First-principles data

Formula & Space group & System & Theory & Remark & Surface energy referenced to the bulk and molecular H₂ [J/m²] \\
\hline
ordered Si₀.₅Sn₀.₅ (110) surface & Pnnm & 9.8 Å film, hydrogen-capped & mBEEF & doubtful: it includes the strain energy of another functional's geometry & 0.398 \\